DFT results

Task: estimate the GGA-PBEsol result for the band of the O-H stretch of OH bonded to Hf (one mode per cell) at the reacting site before the step O-HfCl2(OH)* + H2O → O-HfCl(OH)2* + HCl (earlier: HfCl4 binds at O-H and loses Cl as HCl, then H2O replaces the grafted group's Cl with OH, releasing HCl) on low-cristobalite SiO2(101) (single-silanol coverage: 4.9 nm⁻²) (1.6 nm² cell) (remark: not checked against measurements).
Answer: surface-normal component of the infrared intensity per cell 24 km/mol